Simulation summary

The DFT code's r2SCAN gives ordered ZnSe0.75S0.25 in R3m (anion: S) a hydrolysis energy (forming H2S) of 0.40 eV per H₂O.
r2SCAN+rVV10 predicts that Cd2ZnSe2S in Cmc2_1 (anion: S) has a hydrolysis energy (forming H2S) of 0.40 eV per H₂O.